Simulation summary

## Mo(110) with one threefold-site O atom per two top-layer Mo atoms (2×1 periodicity), surface Mo atom (bonded to 2 O and 10 Mo, and to Cl of the adsorbate; 1.1 Å below the adsorbate-free surface's top heavy atom) beside reacted MoOCl4 (split into Cl3MoO (on Mo and O) and Cl (on Mo)), adsorbate coverage of 0.89 per nm²
r2SCAN on r2SCAN+rVV10 geometries results
remark: other products may be lower
Bader charge on Mo in the ground state: 0.75 e
Bader charge of Mo with the core hole (hole charge included): 0.29 e